At the HSE06 hybrid DFT level, SrLaFeSnO$_6$ (Pc, no. 7) (remark: not the ground state) shows a calculated bandgap of 3.27 eV.
At the WC level, V$_2$Cu (Fmmm, no. 69) (biaxial ε$_∥$ = +1.6%, (001) plane) shows a D(E) averaged from about 0.2 eV below to about 0.2 eV above E$_F$ of 0.853 states/eV per atom, a mean Fermi velocity ⟨v$_F$⟩ of 3.265 10⁵ m/s, a total energy per atom referenced to zero strain of 5.618 meV per atom and a ⟨σ$_∥$⟩ (tension positive) of 3.951 GPa.
According to GAM, ordered SrSe$_{0.4}$S$_{0.4}$Te$_{0.2}$ (Immm, no. 71) (remark: doubtful) has an average electron effective mass of 0.45 m0.
According to DFT (PBEsol), VWB4 (Pmmm) (-1% uniaxial strain along [100]) has a volume per atom of 8.2 A^3/atom.